First-principles data

We ran r2SCAN+rVV10 on a neutral Pt-on-Se antisite defect (Pt_Se) (next to 2 Pt and 1 Sn) in SnPtS2Se2 [No. 6] (24-atom cell) and found that its average displacement of first-nearest-neighbor atoms away from the defect site is -0.099 angstrom and its max. displacement of host atoms is 0.222 angstrom.
When a neutral In-site vacancy (V_In) in MgInAlO4 [No. 74] (28-atom cell) is calculated with PBEsol, the average displacement of first-nearest-neighbor atoms away from the defect site is 0.088 angstrom and the max. displacement of host atoms is 0.123 angstrom.
When a neutral Al-site vacancy (V_Al) (next to 7 Al and 5 Cu) in Cu2Al3 [No. 71] (35-atom cell) is calculated with PBEsol, the average displacement of first-nearest-neighbor atoms away from the defect site is -0.055 angstrom and the max. displacement of host atoms is 0.261 angstrom.
We ran PBEsol on a neutral Si-site vacancy (V_Si) (next to 2 Mo, 5 Si and 3 W) in WMoSi4 [No. 12] (36-atom cell) and found that its average displacement of first-nearest-neighbor atoms away from the defect site is -0.025 angstrom and its max. displacement of host atoms is 0.134 angstrom.
When a neutral In-on-Sc antisite in InScO3 [P63/mmc] (30-atom cell) is calculated with PBE, the average displacement of first-nearest-neighbor atoms away from the defect site is 0.047 angstrom and the max. displacement of host atoms is 0.061 angstrom.
We ran PBE on a neutral C-site vacancy (V_C) (next to 4 Si) in GeSi3C3Sn [No. 156] (32-atom cell) and found that its average displacement of first-nearest-neighbor atoms away from the defect site is -0.280 angstrom and its max. displacement of host atoms is 1.323 angstrom.
When a neutral Si-on-Pt antisite defect (Si_Pt) (11-fold site) in Pt6Ge2Si [No. 157] (27-atom cell) is calculated with LDA, the average displacement of first-nearest-neighbor atoms away from the defect site is -0.023 angstrom and the max. displacement of host atoms is 1.145 angstrom.
We ran PBEsol on a neutral Ga-site vacancy (V_Ga) (site 3 of 3) in Ga3Al5As4Sb4 [No. 156] (48-atom cell) and found that its average displacement of first-nearest-neighbor atoms away from the defect site is -0.259 angstrom and its max. displacement of host atoms is 0.859 angstrom.
When a neutral Ba-site vacancy (V_Ba) in BaPd2As2 [No. 10] (30-atom cell) is calculated with PBEsol, the average displacement of first-nearest-neighbor atoms away from the defect site is -0.013 angstrom and the max. displacement of host atoms is 0.079 angstrom.
When a neutral Ga-site vacancy (V_Ga) (6-fold site) in Mg2Ga3AlO8 [No. 44] (28-atom cell) is calculated with LDA, the average displacement of first-nearest-neighbor atoms away from the defect site is 0.143 angstrom and the max. displacement of host atoms is 0.186 angstrom.
We ran r2SCAN on a neutral In-site vacancy (V_In) in In2GaTe3 [No. 164] (24-atom cell) and found that its average displacement of first-nearest-neighbor atoms away from the defect site is 0.053 angstrom and its max. displacement of host atoms is 0.181 angstrom.
When a neutral Ta-site vacancy (v_Ta) in TaVC2 [No. 123] (32-atom cell) is calculated with r2SCAN, the average displacement of first-nearest-neighbor atoms away from the defect site is -0.021 angstrom and the max. displacement of host atoms is 0.139 angstrom.